{"formula": "Pb2ScSbO6", "sg": "R3", "xc": "r2SCAN, of the electrons alone, at long wavelengths", "refractive index": 2.326, "birefringence": 0.024}
{"formula": "In3Sn4P3S4", "sg": "P1", "xc": "r2SCAN, of the electrons alone, at long wavelengths", "refractive index": 3.376, "birefringence": 0.106}
{"formula": "BAsO3", "sg": "Cc", "xc": "r2SCAN, of the electrons alone, at long wavelengths", "refractive index": 1.714, "birefringence": 0.196}
{"formula": "Ra2BaI3F3", "sg": "Cmme", "xc": "r2SCAN, of the electrons alone, at long wavelengths", "refractive index": 1.851, "birefringence": 0.030}
{"formula": "Ra2PdZrO6", "sg": "R-3m", "xc": "r2SCAN, of the electrons alone, at long wavelengths", "refractive index": 2.339, "birefringence": 0.178}
{"formula": "LiSnP", "sg": "R3m", "xc": "r2SCAN, of the electrons alone", "refractive index": 3.054, "birefringence": 0.617}
{"formula": "In2GaAlP4", "sg": "I-42m", "xc": "r2SCAN, of the electrons alone, at long wavelengths", "refractive index": 2.990, "birefringence": 0.020}
{"formula": "Pr3AgO6", "sg": "P-1", "xc": "r2SCAN, of the electrons alone, at long wavelengths", "refractive index": 2.299, "birefringence": 0.446}
{"formula": "Nb2O5 (niobium pentoxide)", "sg": "I-4", "xc": "r2SCAN, of the electrons alone, at long wavelengths", "refractive index": 2.291, "birefringence": 0.010, "observed": "Nb2O5 (B, C2/c): refractive index = 2.64 (at 632.8 nm)"}
{"formula": "TlPt2S3", "sg": "P-3m1", "xc": "r2SCAN, of the electrons alone, at long wavelengths", "refractive index": 3.500, "birefringence": 0.389}
{"formula": "orthorhombic silver thiocyanate", "sg": "Pnnm", "xc": "r2SCAN, of the electrons alone, at long wavelengths", "refractive index": 1.919, "birefringence": 0.255}
{"formula": "Ta2O5", "sg": "I41/amd", "xc": "PBEsol, of the electrons alone, at long wavelengths", "refractive index": 2.318, "birefringence": 0.179, "observed": "Ta2O5 (phase not stated): refractive index = 2.28 (at 400 nm)"}